DFT results

1. TeSe11 [C2], biaxially strained by +2.4% in the (001) plane: PBE+D3(BJ) maximum distance from Se to its first-shell neighbors 2.620 angstrom, lattice strain perpendicular to the (001) planes -1.335 %
2. Cs3Bi7Se12 [Cm], uniaxial [100] strain of +2%: GGA-PBEsol maximum distance from Se to its first-shell neighbors 3.174 angstrom, average strain perpendicular to the loading direction -0.538 %
3. NbW3Se8 [Pmm2], biaxially strained by -1% in the (010) plane: PBE+D3(BJ) maximum distance from Se to its first-shell neighbors 2.575 angstrom, lattice strain perpendicular to the (010) planes 0.383 %
4. PtPdSe4 [P2_1/c], uniaxial [001] strain of +0.8%: GGA-PBEsol maximum distance from Se to its first-shell neighbors 2.443 angstrom, average strain perpendicular to the loading direction -0.329 %